Calculated properties

[r2SCAN] hexagonal Lu₄InGaN₂ (P-6m2, #187): bulk modulus = 106 GPa
[r2SCAN] VTi2Si3C6 (P3m1), at 4 GPa: lattice constant a = 3.146 Å, lattice constant c = 15.74 Å, density = 3.730 g/cm³, mean distance to the nearest neighbour = 1.910 Å, shortest distance from Si to its first shell of neighbours = 1.873 Å, longest distance from Si to its first shell of neighbours = 1.909 Å
[PBEsol] monoclinic AgCu₂AsSe₃S (Cm, #8): formation energy = -0.12 eV per atom
[PET-MAD-S 1.6 (machine-learned potential)] orthorhombic Li₃ClI₂ (Imm2, #44): bulk modulus = 19 GPa